{"formula": "bixbyite In₂O₃", "sg": "Ia3̄, cubic", "case": "point defect Pd_{In}, charge +1, on the In site with 6 O at 2.18 Å, atom: O with 1 Pd at 2.03 Å and 3 In at 2.19 to 2.26 Å, 2.0 Å from the defect", "xc": "PBEsol ΔSCF on r2SCAN geometries", "remark": "such values missed their lab check", "E_B(O 1s) − E_B(O 1s, perfect crystal) [eV]": 0.59}
{"formula": "gaseous IrMe(CO)", "case": "name: carbonyl(methyl)iridium", "xc": "CCSD(T)//ωB97X-D3(BJ)", "remark": "not checked against measurements", "vertical ionization energy [eV]": 8.15, "adiabatic ionization potential [eV]": 8.09, "VEA [eV]": 0.82, "first VDE of the corresponding monoanion [eV]": 2.85}
{"formula": "α-cristobalite SiO2(101) with 4.9 single silanols per nm²", "case": "reaction O-Hf(MeCp)2(OMe)* → O-HfH(MeCp)2* + H2C=O (β-hydride elimination; following O-H* + Hf(MeCp)2Me(OMe) → O-Hf(MeCp)2(OMe)* + CH4; the grafted Hf is bonded to one O of the surface), 1.63 nm² cell", "xc": "r2SCAN+rVV10", "ZPVE correction to the activation barrier [eV]": -0.16, "zero-point correction to ΔE_rxn, to the separated products [eV]": -0.24}
{"formula": "Sc", "sg": "P63/mmc", "case": "slip by 1/3[2-1-10] on (0001)", "xc": "r²SCAN", "remark": "not checked against measurements", "γ_us (normal and lateral relaxation) [mJ/m²]": 250, "fraction of the full slip at which the generalized stacking fault energy peaks, also relaxed laterally": 0.31}
{"formula": "the gas-phase dissociative ionization e⁻ + TMDSO → (CH3)2SiHOSiH(CH2)CH3⁺ (rearranged) + H + 2 e⁻", "case": "parent molecule: 1,1,3,3-tetramethyldisiloxane", "xc": "PBE0-D3(BJ)//ωB97X-D3(BJ)", "remark": "not checked against measurements", "minimum energy thermochemically required for the reaction at 0 K [eV]": 9.67}
{"formula": "the gas-phase dissociation Ca(allyl)2⁻ → Ca(allyl)⁻ + allyl", "xc": "ωB97M-V//ωB97X-D3(BJ)", "remark": "not checked against measurements", "reaction energy for dissociation at 0 K [eV]": 1.94}
{"formula": "Si dangling bond (backed by one Ge, one O and one Si) with added OH near the interface of HfO2/SiO2 on Si0.5Ge0.5(001) strained to Si", "case": "0.6 Å into the Si₀.₅Ge₀.₅ from interface 1, its upper (001) face against SiO₂", "xc": "HISS", "remark": "one site in one model; the site was built around H, so may be tight; a lower structure may be missing; not checked against measurements", "passivation reaction energy (negative if exothermic) exchanging atoms with O2 molecules and H2 molecules (Fermi level at mid-gap of Si0.5Ge0.5) [eV]": -4.73, "passivation reaction energy (negative if exothermic) from H2O, releasing 1/2 H2 (Fermi level at mid-gap of Si0.5Ge0.5) [eV]": -1.97}
{"formula": "interstitial C near the interface of SiO₂ on the polar faces of 4H-SiC", "case": "2.2 Å into the amorphous SiO2 from interface 2, the C face, (000-1), of 4H-SiC against SiO2, bonded to 2 O + 1 Si at charge +2, bonded to 1 O + 2 Si at charge -2, Fermi level at the VBM of 4H-SiC, against graphite", "xc": "HISS", "remark": "one site in one model; includes a wider rearrangement of the stack; not checked against measurements", "ΔE_f, charge state +1 [eV]": 3.77, "ΔE_f, charge state 0 [eV]": 4.68}
{"formula": "amorphous HfO2", "case": "reaction Hf-O + NH3 → Hf-NH2 + H-O of one molecule with one Hf-O bond, at the bond with the lowest transition state found", "xc": "r2SCAN+rVV10", "remark": "barely checked against measurements; a learned potential made the glass; probably about 0.2 eV too low, to judge by coupled cluster on molecules; the search is unsure in glasses with a metal; the attacked bond doesn't fully break; includes the molecule's move from another atom, where it may react more easily", "E_TS − E(lowest state of the molecule beside the bond) [eV]": 0.71}
{"formula": "perovskite Ti₃AlN", "case": "r2SCAN-optimized geometry", "xc": "GGA-PBEsol", "remark": "the lattice has imaginary phonons at 295 K in one or more functionals", "mean Fermi velocity v_F [×10⁵ m/s]": 1.87}
{"formula": "near-interfacial V_O in an amorphous Al₂O₃/SiO₂ bilayer, both layers amorphous", "case": "at a depth of 4.4 Å in amorphous Al₂O₃ from interface 1, 3-fold coordinated by Al", "xc": "HSE", "remark": "one site in one model", "integrated spin density in charge state 0 [Bohr magnetons]": 0.00, "minimum Al–Al distance across the vacancy (q = 0) [angstrom]": 2.58}
{"formula": "SiH₂CH₃* on Si-terminated Mo₃Si(110)", "xc": "RPBE//rev-vdW-DF2", "remark": "the same calculation in rev-vdW-DF2 missed its lab check", "formation energy relative to CH₄(g), SiH₄(g) and H₂(g) [eV]": -0.41}
{"formula": "otherwise H-covered 4H-SiC(0001) with bilayer steps", "case": "reaction C2H4(g) → C2H4* (addition to dangling bonds; one C atom bonds to each site) at an atom of a step's edge and the lower terrace's nearest (bare C and bare Si), 2.62 nm² cell", "xc": "RPBE//r2SCAN+rVV10", "remark": "not checked against measurements", "adsorption energy prior to reaction, negative for binding [eV]": 0.09, "reaction energy with the separated reactants as the zero of energy, to the product [eV]": -2.84}
{"formula": "non-crystalline Ta₂O₅ with 4.7 surface OH groups per square nanometer", "case": "reaction O-[C3H9Si]* + Ru(EtCp)2 → O-Ru(EtCp)* + [C3H9Si]EtCp (Ru(EtCp)2 = bis(ethylcyclopentadienyl)ruthenium) at a full inhibitor layer of (dimethylamino)trimethylsilane (bound by SiMe3(NMe2) + H* → SiC3H9* + C2H7N; 3.9 per nm²), less one molecule per cell,, cell footprint 1.27 nm²", "xc": "r2SCAN+rVV10", "remark": "not checked against measurements; a higher saddle may lie on the way; crowded by its periodic images; from a constrained structure, not a true saddle; one patch of a glass that a learned potential made; the slab has a lower form", "barrier height measured from the adsorbed state [eV]": 3.07}
{"formula": "InGaZnO₄ (amorphous, bare surface)", "case": "surface In atom (bonded to 4 O, and to F of the adsorbate; 1.0 Å below the adsorbate-free surface's top heavy atom) beside intact adsorbed XeF2, surface concentration Γ = 0.86 nm⁻²", "xc": "r2SCAN ΔSCF on r2SCAN+rVV10 geometries", "remark": "its lab check passed, but had no case like this; one small patch, and a learned potential made the glass; its calibration, in a metal, may not carry over; at best metastable, as a reacted form is lower", "In 3d5/2 BE (vs. E_vac of the adsorbate-free surface, one-point calibration to experiment) [eV]": 450.13}
{"formula": "the gas-phase dissociative ionization e⁻ + EtCHO → CH2CHO + CH3⁺ + 2 e⁻", "case": "parent molecule: propanal", "xc": "B2GP-PLYP-D3(BJ)//ωB97X-D3(BJ)", "remark": "this method's mean absolute error is over its lab check's limit", "minimum energy thermochemically required for the reaction at 0 K [eV]": 13.26}
{"formula": "EtOH adsorbed on bare cubic TaN(100), distorted", "case": "intact molecule, surface coverage 0.65 nm^-2", "xc": "vdW-DF2", "remark": "the same calculation in r2SCAN+rVV10 missed its lab check; the thin slab distorts; the surface is metastable, as it has a lower form", "adsorption energy (negative if bound) [eV]": -1.04}
{"formula": "oxygen interstitial defect in amorphous In-Ga-Zn oxide of metal composition In:Ga:Zn = 1:1:2", "case": "peroxo site, q = 0 geometry: d(O–Ga) = 1.96 Å, d(O–Zn) = 2.06 Å, d(O′–Ga) = 1.88 Å, d(O′–Zn) = 1.93 Å", "xc": "HSE", "remark": "a learned potential made the glass; not checked against measurements, and a related check on crystals missed; the RPA puts such levels lower in energy; one site in one model", "(0/2-) defect level below the bottom of the conduction band [eV]": 1.40}
{"formula": "gaseous MoCl3(PMe3)", "case": "name: trichloro(trimethylphosphine)molybdenum", "xc": "ωB97M-V without VV10//ωB97X-D3(BJ)", "remark": "a ground state's spin is unsure", "electric dipole moment [D]": 6.09}
{"formula": "La₂Zn₃Ge₆", "sg": "Cmcm, orthorhombic", "case": "r²SCAN geometry, c < a < b setting", "xc": "r2SCAN + SOC", "specific Sharvin conductance, (001) plane [×10¹⁵ S/m²]": 0.196, "specific Sharvin conductance, (100) plane [×10¹⁵ S/m²]": 0.196, "specific Sharvin conductance, (010) plane [×10¹⁵ S/m²]": 0.0960, "specific Sharvin conductance, (110) plane [×10¹⁵ S/m²]": 0.193, "specific Sharvin conductance, (101) plane [×10¹⁵ S/m²]": 0.212, "specific Sharvin conductance, (011) plane [×10¹⁵ S/m²]": 0.193}
{"formula": "head-to-tail 90° (101) domain wall in tetragonal PbTiO₃ containing a substitutional Sr_Pb defect", "case": "defect charge 0, position (0, 0, 0) in the cell of the nonpolar reference structure, wall area per defect 89 Å²", "xc": "r2SCAN on r2SCAN+rVV10 geometries", "remark": "not checked against measurements", "binding energy of the defect to the domain wall, positive for attraction [eV]": 0.042, "absolute energy difference between the two domains [eV]": 0.000}
{"formula": "Al(C₂H₅)Br* → Al(C₂H₅)* + Br* on Al/Sc-terminated Al₃Sc(111)", "xc": "rev-vdW-DF2", "remark": "this method puts whole depositions too far uphill", "reaction energy with each species adsorbed separately [eV]": -0.05}
{"formula": "tetragonal (P42/nmc) ZrO₂ with Si on 12.5% of the cation sites, the dopants occupying adjacent cation planes in turn, normal to the b axis of the polar phase", "case": "Zr₂₈Si₄O₆₄ supercell, zero stress", "xc": "HSE06 on r2SCAN+rVV10 geometries", "remark": "the same calculation in r2SCAN+rVV10 missed its lab check", "energy relative to the antipolar Pbca phase [meV per formula unit]": -169.6}
{"formula": "the gas-phase dissociative electron attachment e⁻ + InH2(SMe) → InH2⁻ + SMe", "xc": "r2SCAN-D4//ωB97X-D3(BJ)", "remark": "not checked against measurements", "minimum energy thermochemically required for the reaction at 0 K [eV]": 1.68}
{"formula": "Si-doped tetragonal Hf₀.₅Zr₀.₅O₂ (P42/nmc) with 3.12% of the cation sites substituted", "case": "zero stress, one Zr₁₆Hf₁₅SiO₆₄ special quasirandom structure (SQS)", "xc": "r²SCAN", "remark": "the same calculation in r2SCAN+rVV10 missed its lab check; the tetragonal cell is distorted, and is tetragonal only on average; functionals disagree widely", "mean static dielectric constant at fixed strain": 34.5, "lowest principal low-frequency permittivity at constant strain, electronic plus ionic": 18.7, "intermediate principal clamped static permittivity ε^S": 39.2, "largest principal static dielectric constant at fixed strain": 45.6}
{"formula": "amorphous multicomponent oxide with In, Ga and Zn cations in a mole ratio of 1:2:1", "case": "Ga atom (neighbours O at 1.80, 1.81 and 1.83 Å; nearest metal In at 2.79 Å; 1.89 Å from the defect) with the most spin in its sphere at an O vacancy (charge +1; the missing O was bonded to 1 In, 1 Ga and 1 Zn; nearest metals Ga at 1.9 Å, In at 2.1 Å, Zn at 2.1 Å, Zn at 3.4 Å and Ga at 3.5 Å)", "xc": "HSE06 on r2SCAN geometries", "remark": "a learned potential made the glass; this form is never the stable one in HSE06", "local s spin magnetization inside the PAW sphere [electrons]": 0.045, "n_p↑ − n_p↓ within the atomic PAW sphere [electrons]": 0.067, "local d spin magnetization in the PAW sphere [electrons]": 0.014}
{"formula": "neutral Li atom interacting with a neutral Re atom in vacuum", "case": "lowest electronic state found, relative to the separated-atom limit", "xc": "scalar-relativistic LDA", "remark": "not checked against measurements; lacks spin-orbit coupling, which matters here", "V(r = 2.2 Å) [eV]": -1.107}
{"formula": "gas-phase reaction Ga(allyl)Cl2 → GaCl2 + allyl", "xc": "a collision-limit estimate on ωB97M(2)//PBE0-D3(BJ)", "remark": "not checked against measurements", "upper limit of log10 k∞ (k∞ in s⁻¹) at 200 °C": -9.4, "upper limit of log10 k∞ (k∞ in s⁻¹) at 300 °C": -4.5, "upper limit of log10 k∞ (k∞ in s⁻¹) at 400 °C": -1.1}
{"formula": "amorphous multicomponent oxide with In, Ga and Zn cations in a mole ratio of 1:1:4", "case": "O atom (bonded to 1 Ga and 3 Zn; to 1 Ga and 2 Zn without the defect; 2.41 Å from the defect) at an O vacancy holding one H (charge -1; as H on metal; the missing O was bonded to 1 Ga and 2 Zn; nearest metals Zn at 1.6 Å, Zn at 1.7 Å, Zn at 2.1 Å, Zn at 2.2 Å and Zn at 3.3 Å)", "xc": "HSE06 on r2SCAN geometries", "remark": "such values missed their lab check; a learned potential made the glass; it may ionize in a larger cell; metals trap two of the electrons, and in HSE06 such forms are almost never as stable as charge +1; includes a lasting rearrangement of the glass", "oxygen-17 quadrupolar coupling C_Q [MHz]": 2.14}
{"formula": "first transition state in the aqueous cleavage of the Si-O bond of Si(OH)3-OPO(OH)2 (a cluster model of phosphosilicate glass) by acid hydrolysis with H3O⁺", "case": "3 further explicit waters, etchant at 1 mol/L, associative path; at this point: Si-O forms", "xc": "B3LYP-D4/C-PCM", "distance between the central Si and the leaving O [angstrom]": 1.700, "imaginary-mode frequency ν_i (magnitude) [cm^-1]": 101, "Si···O distance for the bond being formed [angstrom]": 2.368, "entering group–reaction centre–leaving group angle [°]": 178}
{"formula": "(100) surface of Si₀.₅Ge₀.₅ in the 2×1 reconstruction with one H at each end of every dimer", "case": "etch step (*Ge)(*GeH)(*Si)SiH + HCl(g) → (*GeH)(*Si)SiHCl + *GeH (HCl breaking the Si-Ge back bond), central Si, starting bonds to H/Si/Ge/Ge = 1.49/2.36/2.40/2.45 Å, dissociation of the 2.40 Å bond, 1.22 nm² per cell", "xc": "HSE06-D3(BJ)//r2SCAN+rVV10 with a ωB97M-V cluster correction", "remark": "not checked against measurements; one random arrangement of the alloy", "pre-reaction adsorption energy (negative = favorable) [eV]": -0.21, "product energy minus the sum of the isolated reactant energies [eV]": -0.12}
{"formula": "van der Waals heterostructure of monolayer ZrSe₂ on polar monolayer Ga₂Se₃ (α-In₂Se₃ structure)", "case": "1×1 ZrSe₂ overlayer on the sixfold side of a 1×1 polar layer strained to match it, polarization directed away from the overlayer", "xc": "optB86b-vdW", "remark": "not checked against measurements", "computed band gap [eV]": 0.4}